Calculated properties

ωB97M-V//ωB97X-D3(BJ) run on gas-phase negative ion formation via e⁻ + CHFClBr → CHFBr + Cl⁻ (remark: not checked against measurements) finished: 0 K thermochemical threshold energy = -0.11 eV
CCSD(T)//ωB97X-D3(BJ) run on gas-phase dissociative ionization e⁻ + AlHMe → AlH + CH3⁺ + 2 e⁻ (remark: not checked against measurements) finished: 0 K thermochemical threshold energy = 11.72 eV
harmonic transition-state theory on optB88-vdW//rev-vdW-DF2 run on surface reaction CCCH2O* + O* ⟶ CCCHO* + OH* on the Cu(111) slab (remark: the same calculation in rev-vdW-DF2 missed its lab check on barriers) finished: common logarithm of the rate constant of the forward reaction in s⁻¹ per site, at 200 °C and unit coverages = 5.4, common logarithm of the rate constant of the forward reaction in s⁻¹ per site, at 300 °C and unit coverages = 6.7, common logarithm of the rate constant of the forward reaction in s⁻¹ per site, at 400 °C and unit coverages = 7.6, common logarithm of the rate constant of the back reaction in s⁻¹ per site, at 300 °C and unit coverages = 2.0
r²SCAN run on diamond cubic silicon in #227, Co_{i} center, spin-polarized, total moment 2 μB at charge state +1 and 1 μB at charge state 0 (remark: the spin is unsure; this method missed its lab check) finished: (+1/0) charge transition level above the VBM = 0.55 eV, (+1/0) charge transition level below the CBM = 0.22 eV [measured: Si (Fd-3m): defect level above the valence band = 0.31 eV (for Co, donor, assigned to interstitial Co, site assignment unconfirmed)]